Simulation summary

RuCoPtNi [#47] by SevenNet-l3i5 (machine-learned potential) (remark: without LO-TO splitting) => highest zone-center phonon 244 cm-1
CdZn4SSe4 [#44] by DFT (PBEsol) (remark: without LO-TO splitting) => highest zone-center phonon 292 cm-1
CsTlBr2 [#164] by SCAN (remark: without LO-TO splitting) => highest zone-center phonon 94 cm-1
TiTaC2 [#123] by DFT (PBE) (remark: without LO-TO splitting) => highest zone-center phonon 623 cm-1